Calculated properties

Pmc21 MgZnO2 doped with 2.6×10^21 cm^-3 W on Mg sites (12.5% substitution) (chemically ordered alloy, periodic neutral impurities, r2SCAN lattice of the undoped host, spin-orbit coupling neglected) was studied in r2SCAN (remark: not checked against measurements; the host is distorted throughout the cell), where its computed mean energy of the minority-spin in-gap impurity band above the valence band maximum equals 2.16 eV, its computed offset from the valence band maximum to the lower edge of the minority-spin in-gap dopant band equals 1.69 eV, its computed in-gap impurity band (IB) upper edge for minority spin (VBM = 0) equals 2.32 eV, its band filling of the minority-spin impurity states in the gap equals 100 %, its weight of the minority-spin in-gap impurity states on the W site equals 21 % and its contribution of the atoms neighboring W to the minority-spin in-gap impurity band equals 16 %.
the reaction 1/14 Mo5Si3(s) + Si2Cl6(g) → 5/14 MoSi2(s) + 3/2 SiCl4(g) was studied in rev-vdW-DF2 (remark: not checked against measurements), where its reaction energy (electronic) equals -0.37 eV, its ΔG_rxn (200 °C, each gas at 1 bar) equals -0.63 eV, its ΔG_rxn (300 °C, each gas at 1 bar) equals -0.67 eV and its ΔG_rxn (400 °C, each gas at 1 bar) equals -0.71 eV.